DFT results

VCeNaF6 (P-31c)
functional: r2SCAN+U
gap to the next-higher conduction band in the same spin channel: 0.00 eV
hole DOS effective mass: 49 m0
valence band effective density of states Nv at 300 K: 8.5e+21 per cm³
splitting between the top valence band and the next same-spin band: 0.01 eV

KGd(SO4)2·H2O (P21/c)
functional: DFT-r2SCAN
gap to the next-higher conduction band in the same spin channel: 0.00 eV
absolute energy difference between the majority- and minority-spin conduction band edges: 1.46 eV
hole effective mass mh*: 35 m0
hole DOS effective mass: 18 m0
valence band effective density of states Nv at 300 K: 1.9e+21 per cm³
splitting between the top valence band and the next same-spin band: 0.00 eV